Calculated properties

The (01-15) facet of Sc3NaS4 (space group #166) was studied in PBEsol, where its workfunction equals 3.07 eV.

The (001) surface of Ba2Pd (space group I41/amd) was studied in r2SCAN, where its workfunction equals 2.47 eV.

Within r2SCAN, the (0001) facet of CuNi2Sr2 (space group #164) (non-spin-polarized) is found to have a workfunction of 2.96 eV.

The (111) facet of RhVTa2 (space group #225) was studied in r2SCAN, where its workfunction equals 3.64 eV.

Within r2SCAN+rVV10, the (100) facet of Mo3PbTe3 (space group #74) is found to have a workfunction of 4.62 eV.

Within r2SCAN, the (110) facet of Ni8Co (space group #139) is found to have a workfunction of 4.89 eV.

Within r2SCAN, the (105) surface of PrIr2Si2 (space group I4/mmm) is found to have a workfunction of 3.81 eV.

Within r2SCAN, the (011) facet of SnNiMn (space group #63) is found to have a workfunction of 4.30 eV.